First-principles data

Formula	Symmetry	Case	Method	Remark	Result
Ir₆YLuB₃C	P6̄m2	-	revPBE	-	electronic DOS in a window of about ±0.4 eV centered on the Fermi energy 0.354 states/eV per atom
MoNbS₄	P3̄m1	As_S (site 4 of 4), doped with 4.17% arsenic	r2SCAN+D3(BJ)	doubtful	electronic DOS in a window of about ±0.4 eV centered on the Fermi energy 0.436 states/eV per atom
FeCo₃	Pm3̄m	Fe_Co⁰, supercell size: 32 atoms	GGA-PBE	-	electronic DOS in a window of about ±0.4 eV centered on the Fermi energy 1.144 states/eV per atom; spin polarization near the Fermi level -37.65 %; total magnetization of the cell 59.26 μ_B; largest local magnetic moment (spin contribution) 2.559 μ_B
Al2Pd3	I4/mmm	neutral Pd vacancy (14-fold site), 25-atom cell	GGA-PBE	-	electronic DOS in a window of about ±0.4 eV centered on the Fermi energy 0.352 states/eV per atom
WTaSSe₃	P3m1	V_S⁰, supercell size: 24 atoms	optB88-vdW	doubtful	electronic DOS in a window of about ±0.4 eV centered on the Fermi energy 0.256 states/eV per atom
Sc2Pd3Al3	P-4m2	neutral Al-on-Sc antisite (next to 4 Al and 8 Pd), 32-atom cell	GGA-PBEsol	-	electronic DOS in a window of about ±0.4 eV centered on the Fermi energy 0.652 states/eV per atom
Ti₄O₅	I4/m	-	LDA	-	electronic DOS in a window of about ±0.4 eV centered on the Fermi energy 0.438 states/eV per atom
Mo₃WN₄	P3̄m1	Bi_W, 1 out of 4	GGA-PBEsol	-	electronic DOS in a window of about ±0.4 eV centered on the Fermi energy 0.412 states/eV per atom